bare NiAl(110) surface, recoil ejection of Al from the surface, kick along the outward normal to the Al atom, which has 6 Al-Ni and 4 Al-Al bonds to the surface and is outermost, 0.92 nm² cell at 0 K, one trajectory after a recoil of 6.623 eV; r2SCAN molecular dynamics; maximum restoring force F$_{max}$ on Al: 2.17 eV/Å; vertical distance risen by Al at the point of strongest force: 1.34 Å; outgoing angle θ$_{out}$ measured from the normal as the Al gets clear of the surface: 0 deg; in-plane E$_{k}$ of the Al recoil as it escapes the surface: 0.00 eV; slab kinetic energy as the Al atom clears the surface: 0.06 eV; displacement of the most displaced slab atom as the aluminum atom clears the surface: 0.08 Å
bare α-Al2O3(1-102), recoil ejection of Al from the surface, PKA: Al with 5 Al–O bonds to the surface, depth from topmost atom: 0.41 Å, E$_{PKA}$ = 19.8 eV, direction: outward normal, cell: 1.22 nm², temperature: 0 K, one trajectory; r2SCAN molecular dynamics; maximum restoring force F$_{max}$ on Al: 7.26 eV/Å; vertical distance risen by Al at the point of strongest force: 1.16 Å; outgoing angle θ$_{out}$ measured from the normal as the Al gets clear of the surface: 26 deg; in-plane E$_{k}$ of the Al recoil as it escapes the surface: 0.54 eV; slab kinetic energy as the Al atom clears the surface: 2.30 eV; displacement of the most displaced slab atom as the aluminum atom clears the surface: 1.70 Å